ωB97X-D3(BJ) predicts that gaseous c-C4H3F5 (name: 1,1,2,2,3-pentafluorocyclobutane) has a zero-point energy of 1.970 eV.
ωB97X-D3(BJ) predicts that gaseous SeH(NEtMe)⁺ (doublet, cation of: (ethylmethylamido)hydridoselenium) (remark: the ion is at best metastable) has a zero-point energy of 3.250 eV.